## orthorhombic perovskite MgO3Ti (#62)
DFT (PBEsol) results
energy at which optical absorption first reaches 10 per micrometre: 2.798 eV
reflectance R at λ = 589 nm: 22.58 %
refractive index n (λ = 589 nm): 2.811
optical extinction coefficient at a wavelength of 589 nm: 0.000
refractive index n (λ = 193 nm): 2.176
optical extinction coefficient at a wavelength of 193 nm: 1.198
lab value: MgO3Ti (geikielite (hexagonal), R-3): refractive index = 2.19 (mean index)